{"formula": "ordered In₀.₃₇₅Ga₀.₆₂₅P₀.₆₂₅As₀.₃₇₅", "sg": "Pmm2, orthorhombic", "xc": "DFT-HSE06", "computed widest band gap in the vicinity of the Fermi level [eV]": 1.361, "computed highest occupied to lowest unoccupied eigenvalue gap [eV]": 1.361}